Task: estimate the HISS result for orthorhombic CoFeSi (space group Pnma) (under 2.5 GPa pressure).
Answer: calculated band gap 0.00 eV

Q: What does N12-SX give for SbPOCl8 (space group Pnma) (at 1 GPa)?
A: The calculated band gap is 3.33 eV.